[DFT (PBEsol)] TaSiC2 in P3m1, +3% biaxial strain in the (0001) plane, other dimensions held: calculated band gap = 0.00 eV
[DFT (PBE)] InNaI2O6 in #7, -1.5% equibiaxial strain in (001): calculated band gap = 0.71 eV